{"formula": "a-InGaZnO₄ model prepared by cooling at 3 K/ps", "case": "Ga atom (bonded to 4 O; to 5 O without the defect; 3.85 Å from the defect) at an O vacancy (charge +2; the missing O was bonded to 1 In and 2 Ga; nearest metals Ga at 2.2 Å, In at 2.5 Å, Ga at 2.7 Å, Ga at 3.2 Å and In at 3.7 Å)", "xc": "LAK on r²SCAN geometries", "remark": "such values missed their lab check; a learned potential made the glass; includes a lasting rearrangement of the glass", "⁷¹Ga QCC (C_Q) [MHz]": -16.0}